Calculated properties

Task: estimate the r2SCAN+rVV10 with PBEsol's Born charges and ε∞ result for perovskite-phase CaTiO3 with Hf occupying 5 of the Ti sites in 8 formula units (one quasi-random cell, stress-free, space group P1, pseudocubic axes a ≤ b ≤ c, single domain at 0 K and fixed strain) (remark: not checked against measurements; the cell is polar, so this may be a frozen ferroelectric's response; r2SCAN+rVV10 overestimates undoped CaTiO3's permittivity).
Answer: differential permittivity along b averaged over fields from −1 to +1 MV/cm 41.5, P_ind along b (E = 1 MV/cm, stiffer sense) 3.44 μC/cm2, stored energy density at 1 MV/cm along the b axis for the stiffer field polarity 1.70 J/cm³, b-axis polarization induced by a 1 MV/cm field of the softer polarity 3.73 μC/cm2 and volumetric capacitive energy density at 1 MV cm⁻¹ along b, for the field sign giving the larger induced polarization 1.90 J/cm³

Q: What does scalar-relativistic LDA give for an isolated pair of neutral Ir and Pt atoms (lowest electronic state found, head-on collision, by centre-of-mass energy) (remark: not checked against measurements; lacks spin-orbit coupling, which matters here)?
A: The r_min(E = 1 eV) is 1.768 Å, the r_min(E = 3 eV) is 1.723 Å, the r_min(E = 10 eV) is 1.618 Å, the r_min(E = 30 eV) is 1.455 Å, the r_min(E = 100 eV) is 1.229 Å and the r_min(E = 300 eV) is 1.009 Å.

Task: estimate the LDA result for tetragonal HfO2:Al,Ta (P42/nmc, 6.25% Al and 6.25% Ta relative to all cations) (stress-free, one quasi-random Hf28Al2Ta2O64 cell) (remark: the same calculation in r2SCAN+rVV10 missed its lab check; the tetragonal cell is distorted, and is tetragonal only on average).
Answer: ΔE vs. Pca2_1 29.6 meV per formula unit

Q: What does PBE0-D3(BJ)//ωB97X-D3(BJ) give for the gas-phase dissociative electron attachment e⁻ + InMe2 → InMe⁻ + CH3 (remark: not checked against measurements)?
A: The thermodynamic threshold (T = 0 K) is 0.90 eV.